[DFT (r2SCAN)] RuRhAl2 (space group P4/mmm) (remark: doubtful: it includes the strain energy of another functional's geometry): formation energy per atom = -1.00 eV/atom